First-principles data

compound	case	functional	remark	energy change of the overall reaction per etched atom [eV]
α-AlF3(01-12) plus one AlF3 unit	reaction Al* + 3 F* + Al(CH3)3(g) → AlF2(CH3)(g) + AlF(CH3)2(g) at the added Al atom (originally bonded to 5 F), 1.92 nm² cell	ωB97M-V//r2SCAN+rVV10	r2SCAN+rVV10 missed its lab check on which materials etch	2.89